[r²SCAN+rVV10] Pca2₁ Hf0.5Zr0.5O2 with 12.5% Dy on cation sites, compensated by vacancies on 3.12% of O sites, no applied stress, random alloy modelled by one Hf14Zr14Dy4O62 SQS, single-domain, axis convention: 1 the longest axis, 3 parallel to P on the fluorite-referenced branch: C33 (clamped-ion) = 422 GPa
[transition-state theory on optB88-vdW//r²SCAN+rVV10] amorphous HfO2 with 6.7 OH/nm², reaction Hf(NMe2)4 → HfC8H24N4(H)* (in which the surface's O-H bond parts, with what it took from the surface in brackets; Hf(NMe2)4 = tetrakis(dimethylamido)hafnium) at a full inhibitor layer of butylamine (bound by BuNH2 + OH* → C4H10N* + H2O; 4.2 per nm²), 1.19 nm² surface unit cell, gas-phase pressure of 10 Pa (remark: not checked against measurements; an unconfirmed saddle; one patch of a glass that a learned potential made; with estimated vibrations): k_B T² d ln k/dT for the reaction from the adsorbed state at 250 °C = 0.97 eV, log k (base 10, k in s⁻¹) for the surface reaction from the adsorbed state at 250 °C = 0.6, log10 of the site-normalized forward reaction rate in s⁻¹ at 250 °C, treating the reaction as irreversible = -8.7
[r²SCAN+rVV10] clean (010)-oriented NiSi surface (Pnma convention, b shorter than a and c), Si atom (in SiH3; bonded to 3 H, and to 2 Ni and Si of the surface) of reacted SiH3Cl (split into SiH3 (on Ni and Si) and Cl (on Si)), adsorbed at a surface density of 0.89 × 10¹⁴ per cm² (remark: the thin slab distorts; the surface is metastable, as it has a lower form; other products may be lower): smallest bond length d(Si–H) = 1.49 Å, maximum bond distance r_max(Si–H) = 1.65 Å, shortest Si–Ni_surf bond distance = 2.32 Å, d_max(Si–Ni) to the surface = 2.48 Å, Si–Si bond length to the surface = 2.34 Å, height along the surface normal, measured from the adsorbate-free slab's topmost heavy atom = 1.7 Å
[DFT-LDA] TiO2 (rutile phase, 8-f.u. supercell, 1 Ti replaced with Zr), (101) film coherently strained to SnO2, space group P1, axes of the ideal rutile cell, single domain at 0 K and constant strain (remark: the same calculation in r2SCAN+rVV10 missed its lab check; for one orientation of the dopants; the cell is polar, so this may be a frozen ferroelectric's response; undoped rutile TiO2 comes out much too soft): orientationally averaged static dielectric constant = 130, out-of-plane static dielectric constant = 132, static κ along the a axis = 101, static κ along the b axis = 113, c-axis static κ = 176